With SevenNet-l3i5+D3(BJ) (machine-learned potential), we obtain for ordered Hg0.25Zn0.75Te (P3m1) a c44 of 12.78 GPa, a Poisson's ratio ν_H in the Hill approximation of 0.355, a longitudinal wave velocity of the polycrystalline aggregate of 3.228 km s⁻¹, a polycrystalline shear wave velocity of 1.531 km s⁻¹ and a Debye temperature from elastic constants of 165.2 K. Calculations on 6H-ZnS (P6_3mc) (started as P63mc (form 2)) with Stillinger-Weber (force field) yield a c44 of 20.55 GPa and an energy difference ΔE with respect to the wurtzite phase of 0.00 meV/atom. With SevenNet-0+D3(BJ) (machine-learned potential), we obtain for Mg2PBr (R3m) (on the lattice of Mg2AsBr) a c44 of 7.08 GPa, a Poisson's ratio ν_H in the Hill approximation of 0.288, a longitudinal wave velocity of the polycrystalline aggregate of 3.874 km s⁻¹, a polycrystalline shear wave velocity of 2.114 km s⁻¹ and a Debye temperature from elastic constants of 231.2 K. Calculations on In2GaAlO4 (P-3m1) with MACE-MPA-0 (machine-learned potential) yield a c44 of 35.77 GPa.